Simulation summary

crystal & symmetry & functional & result & expt. \\
\hline
BrF4K & I4/mcm, No. 140 & PBEsol & lattice constant a 6.171 Å; lattice constant c 11.11 Å; density 3.061 g/cm³; mean distance to the nearest neighbour 2.055 Å & a = 6.174, c = 11.103 Å (BrF4K type) \\
tetragonal OPd & P4_2/mmc, No. 131 & PBEsol & lattice constant a 3.035 Å; lattice constant c 5.335 Å; density 8.271 g/cm³; mean distance to the nearest neighbour 2.021 Å; shortest distance from O to its first shell of neighbours 2.021 Å; longest distance from O to its first shell of neighbours 2.021 Å & a = 3.043, c = 5.338 Å (tetragonal, cooperite (PdS) type, X-ray diffraction), density 8.2 g/cm³ \\